DFT results

With r2SCAN, we obtain for the (001) surface plane of InNb3O9 (P21, No. 4) (outermost layer 2 O, subsurface In, O and O) a surface energy of 1.00 J/m².

Calculations on a random alloy of LaV0.5Sc0.5O3 (Pnma, No. 62) with r2SCAN+U yield a mean sizes of spin moments in atomic spheres (V) of 1.50 μB.

Calculations on the (110) surface plane of AgCuInF6 (C2/c, No. 15) (outermost layer CuF2 (out of CuInF3), subsurface F, InF (out of CuInF3) and Ag2F4, from the bulk band edges) with HSE06 yield an ionization energy of 6.23 eV.

Calculations on a V_{S} center in stannite-type copper zinc tin sulphide (Δμ at the growth limit of lowest defect ΔHf) with r2SCAN with HSE06 band edges yield a formation energy with Fermi level in mid gap of 1.18 eV.

Calculations on the (101) surface plane of strontium dibromide (SrBr2) (Pnma, No. 62) (outermost layer half a plane of Br, subsurface Sr, from the bulk band edges) with r2SCAN+rVV10 yield an electron affinity of 2.70 eV.

With r2SCAN with HSE06 band edges, we obtain for a Sr_{Rb} center in RbHfF5 (Cmce, No. 64) (remark: further charges may be stable) an emission width at 300 K (hole capture at charge 0) of 0.78 eV.

With r2SCAN, we obtain for a dilute Bi solute in EuCo2As2 (I4/mmm, No. 139) (remark: it replaces Eu; with a chemical potential of -2.47 eV for the replaced atom) a heat of solution from its element of 1.13 eV.

Calculations on the (101) surface plane of BaRh2GeP (I4mm, No. 107) (outermost layer half a plane of Ba, subsurface Rh) with r2SCAN yield a mean surface energy of 1.16 J/m² and a mean tensile surface stress averaged over directions of 0.5 N/m.

Calculations on a F_{Se} center in orthorhombic stannous selenide (Pnma, No. 62) with r2SCAN+rVV10 with HSE06 band edges (remark: further charges may be stable) yield a transition level above valence band (+1/0) of 1.04 eV and a transition level below conduction band (+1/0) of 0.00 eV.

Calculations on a Nb_{Hf} center in hafnium titanate (HfTiO4) (P-1, No. 2) with DD-RSH-CAM yield an emission width at 300 K (hole capture at charge 0) of 0.68 eV.

Calculations on S on N's site in Sr3P6O6N8 (P-3) (site 6g at 0.03 0.33 0.39, in equilibrium with the phases into which the crystal would decompose) with r2SCAN with HSE06 band edges (remark: further charges may be stable) yield a formation energy with Fermi level in mid gap of 3.40 eV.

Calculations on a V_{Si} center in 10H-carborundum (P3m1, No. 156) (Wyck. 1b, frac. coords. 1/3 2/3 0.1) with r2SCAN with HSE06 band edges yield a unpaired electrons (charge +2) of 0.00, a unpaired electrons (charge +1) of 1, a unpaired electrons (charge 0) of 0.00, a unpaired electrons (charge -1) of 3 and a unpaired electrons (charge -2) of 2.